Computed values

[HSE06 hybrid DFT] tetragonal ordered Mg₀.₄Cd₀.₆Se (I-4m2, No. 119), under biaxial strain of -0.5% in the (001) plane: theoretical band gap = 2.2 eV